DFT results

Q: What does r2SCAN+rVV10 give for the reaction SiMe3(NMe2) → SiMe3* + NMe2* (SiMe3(NMe2) = (dimethylamino)trimethylsilane) on bare TiN(100) slab (1.16 nm² supercell)?
A: The dTS(Si–N) of the bond cleaved in the reaction is 1.97 Å and the TS imaginary frequency (lower bound) is 139 cm^-1.

Task: estimate the r2SCAN+rVV10 result for the reaction SiMe3(NMe2) → SiMe3* + NMe2* (SiMe3(NMe2) = (dimethylamino)trimethylsilane) on bare CoSi2(111), ending in a Si-Co-Si trilayer (1.10 nm² cell).
Answer: dTS(Si–N) of the bond cleaved in the reaction 2.38 Å and TS imaginary frequency (lower bound) 149 cm^-1

Task: estimate the r2SCAN+rVV10 result for the etch step (*N)2(*NH)SiF + NH3(g) → (*N)2SiF(NH2)···*NH2 (NH3 adding across the Si-N back bond (to *NH)) on β-Si3N4(0001) with 6.0 NH2 and 6.0 NH per nm² (1.50 nm² cell).
Answer: Si-N distance at the transition state (a bond that the reaction forms) 1.94 Å, N-H distance at the transition state (a bond that the reaction forms) 1.28 Å, scissile N–H bond length in the transition structure 1.25 Å and lower bound on the magnitude of the TS imaginary frequency 1163 cm^-1

Q: What does r2SCAN+rVV10 give for the reaction SiMe3(NHSiMe3) → SiMe3* + NHSiMe3* (SiMe3(NHSiMe3) = hexamethyldisilazane) on clean Cu(111) (0.88 nm² supercell) (remark: crowded by its periodic images)?
A: The dTS(Si–N) of the bond cleaved in the reaction is 2.09 Å and the TS imaginary frequency (lower bound) is 94 cm^-1.

Task: estimate the r2SCAN+rVV10 result for the reaction SiMe3(NMe2) → SiMe3* + NMe2* (dissociative adsorption) on ruthenium (0001) surface with a quarter monolayer of oxygen adsorbed at hcp sites in a (2×2) pattern (1.01 nm² surface cell).
Answer: TS bond length of the Si–N bond that is cleaved 2.28 Å and lower bound on ν_imag at the transition state 66 cm^-1

Task: estimate the r2SCAN+rVV10 result for the reaction SiH4(g) → SiH3* + H* (dissociative adsorption; SiH3 goes to the N atom and H to the In atom) at two bonded surface atoms (bare In and bare N) on clean InN(10-10) (1.61 nm² cell).
Answer: TS distance between the Si and N atoms that become bonded 2.49 Å, TS distance between the H and In atoms that become bonded 2.16 Å, TS bond length of the Si–H bond that is cleaved 1.54 Å and lower bound on ν_imag at the transition state 128 cm^-1

Q: What does r2SCAN+rVV10 give for the reaction Si-H* + Hf(NMe2)4 → Si-NMe2* + HfH(NMe2)3 (Hf(NMe2)4 = tetrakis(dimethylamido)hafnium) on 4H-SiC(0001), with one H on each top Si atom (0.98 nm² cell) (remark: on the hexagonally stacked one of this polytype's two terraces)?
A: The Si–N separation at the saddle point for the bond that forms is 2.22 Å, the Hf–H separation at the saddle point for the bond that forms is 2.31 Å, the dTS(Si–H) of the bond cleaved in the reaction is 1.62 Å and the TS imaginary frequency (lower bound) is 57 cm^-1.

Task: estimate the r2SCAN+rVV10 result for the reaction C3H9Si* + NH3 → C3H11NSi + H* at a full inhibitor layer of (dimethylamino)trimethylsilane (bound by SiMe3(NMe2) + H* → SiC3H9* + C2H7N; 2.8 per nm²) on amorphous SiO₂ surface with an OH density of 4.1 nm⁻² (1.45 nm² supercell) (remark: one patch of a glass that a learned potential made; the slab has a lower form).
Answer: Si–N separation at the saddle point for the bond that forms 1.93 Å, H–O separation at the saddle point for the bond that forms 2.21 Å, dTS(N–H) of the bond cleaved in the reaction 1.02 Å, dTS(Si–O) of the bond cleaved in the reaction 2.11 Å, TS imaginary frequency (lower bound) 78 cm^-1 and zero-point energy difference between the transition state and the separated reactants 0.14 eV